Computed values

[HSE06] Al3BN2P2 in P-4m2, external pressure of 8 GPa: calculated band gap = 1.00 eV
[MS1] Ti3S in R-3c: calculated band gap = 0.00 eV [expt.: Ti3S (phase not stated): band gap = 0 eV (metallic, no gap)]
[r²SCAN] Sn2HfO6 in P-31m: calculated band gap = 3.69 eV
[HSE06+D3(BJ)] ThOHI in R-3m: calculated band gap = 3.80 eV
[HSE06] Li2RbSbBr6 in R-3, ε_biax = -0.8% in the (0001) plane: calculated band gap = 3.71 eV
[PBEsol+U] FeBaAsO6 in P312, lattice parameters set to BaRuAsO6 values: calculated band gap = 0.98 eV
[optB88-vdW] Hg2Cd3SeTe4 in R3m, ε_biax = -0.8% in the (10-10) plane: calculated band gap = 0.00 eV
[M06-SX] Rb2Zn2PAs in P-6m2: calculated band gap = 1.02 eV
[vdW-DF3-opt2] In2La2Se5S in Cm: calculated band gap = 0.36 eV
[LDA] Au2Sb in Fm-3m: calculated band gap = 0.00 eV
[vdW-DF-cx] Zn2AgZr in P4/mmm: calculated band gap = 0.00 eV
[r2SCAN+D4] CuPN2 in I-42d: calculated band gap = 2.12 eV